DFT results

AuNCO (Cmcm)
functional: DFT (LDA)
volume: 14 Å³ per atom

C2H6Zn (P2_1/c), external pressure of 4 GPa
functional: HSE06+D3
remark: doubtful
hole mass (harmonic mean over directions): 1.578 m_e

FeCrSi2 (Fm-3m)
functional: DFT (LDA)
density of states within about 0.2 eV of the Fermi level: 1.254 states/eV per atom
mean Fermi velocity: 2.468 10⁵ m/s
spin polarisation near the Fermi level: -34.04 %
largest spin moment on one atom: 0.542 μB

NiCuNb (Pma2)
functional: DFT (r2SCAN)
lattice constant a: 4.820 Å
lattice constant b: 6.783 Å
lattice constant c: 4.821 Å
density: 9.066 g/cm³
mean distance to the nearest neighbour: 2.508 Å

Cd5Hg2Te7 (R3m)
functional: hybrid DFT (HSE06)
theoretical band gap: 0.8 eV

CaAs2O4 (I4/mmm)
functional: SevenNet-0 (machine-learned potential)
lowest optical phonon at the zone centre (negative if imaginary): -412.0 cm⁻¹

BiLi3O4 (I-43m), keeping the Li3NbO4 lattice
functional: DD-RSH-CAM
onset of strong absorption (10 per μm): 4.707 eV
reflectance at 589 nm: 10.01 %
refractive index at 589 nm: 1.925
extinction coefficient at 589 nm: 0.000
refractive index at 193 nm: 2.213
extinction coefficient at 193 nm: 0.614

NiLa2Se4 (Fmmm)
functional: r2SCAN0
remark: doubtful: the k-points may have missed a band edge, or a crossing of bands
theoretical band gap: 2.5 eV

Ir2Cd2RbKCl12 (C2), uniaxial strain ε = +1% along [100]
functional: DFT (r2SCAN)
remark: doubtful
mean electron effective mass: 4.57 electron masses

Cu2Ta (Immm)
functional: WC
remark: doubtful: it includes the strain energy of another functional's geometry
formation energy: 0.1 eV per atom

HgFeCd2Te4 (Pmm2), under uniaxial strain of +2.25% in the [010] direction, other dimensions fixed
functional: hybrid DFT (HSE06)
mean distance to the nearest neighbour: 2.788 Å
shortest distance from Hg to its first shell of neighbours: 2.850 Å
longest distance from Hg to its first shell of neighbours: 2.867 Å

Ba5Se2I6 (C2/m)
functional: r2SCAN+rVV10
volume: 46 Å³ per atom